r2SCAN+U run on Ba3CoSb2O9 in P63/mmc, (10-10) slab, terminated by a half-occupied layer of Ba2Co2 over O finished: energy of the lowest unoccupied surface state below the CBM = 0.26 eV, tensile surface stress τ averaged over in-plane directions = -0.2 N/m